DFT results

AM05 run on MgLa2Sn8 in Cmmm, Ge substituting for Sn (site 2 of 3), 1 in 24 (remark: doubtful: it includes the strain energy of another functional's geometry) finished: substitution energy E_sub = 0.3 eV
r2SCAN run on Y2Ir2O7 in Fd-3m, F substituting for O (next to 2 Ir), 1 in 28 finished: substitution energy E_sub = -0.6 eV
HSE06 run on MnBiAsO₅ in P1̄, substitutional chromium on the manganese site, sublattice concentration 1/4 finished: substitution energy E_sub = 0.4 eV
PBEsol run on Pb₂Sn₄S₃Se₃ in P2/m, substitutional gallium on the tin site (site 1 of 2), sublattice concentration 1/8 finished: substitution energy E_sub = 0.4 eV
mBEEF run on Al₂SiO₅ in Pnnm, substitutional indium on the aluminum site (6-fold site), sublattice concentration 1/8 (remark: doubtful: it includes the strain energy of another functional's geometry) finished: substitution energy E_sub = 4.7 eV
HSE06+D3(BJ) run on Ta₂Se (tantalum selenide) in P4/nmm, substitutional magnesium on the tantalum site (13-fold site), sublattice concentration 1/16 (remark: doubtful: it includes the strain energy of another functional's geometry) finished: substitution energy E_sub = -0.2 eV
r2SCAN+D3(BJ) run on orthorhombic CuGeO₃, substitutional arsenic on the germanium site, sublattice concentration 1/8 (remark: not the ground state) finished: substitution energy E_sub = 2.2 eV
r2SCAN+SOC run on In₆P₂As₃Sb in P3m1, substitutional tin on the phosphorus site (site 1 of 2), sublattice concentration 1/6 (remark: doubtful) finished: substitution energy E_sub = 0.7 eV
r2SCAN run on Ta5S8, Nb substituting for Ta (site 1 of 3) in a sheet, 1 in 10 finished: substitution energy E_sub = -0.5 eV
r2SCAN run on MgAlB₄ (magnesium aluminum boride) in P6/mmm, substitutional tin on the aluminum site, sublattice concentration 1/4 (remark: doubtful) finished: substitution energy E_sub = 3.9 eV
LDA run on Sc₃CoAl₅ intermetallic in Amm2, substitutional nickel on the cobalt site, sublattice concentration 1/4 (remark: doubtful: it includes the strain energy of another functional's geometry) finished: substitution energy E_sub = -0.3 eV
r2SCAN run on TiWNi₂Si₂ (titanium tungsten nickel silicide) in P2₁/m, substitutional aluminum on the nickel site (site 2 of 2), sublattice concentration 1/8 finished: substitution energy E_sub = 1.0 eV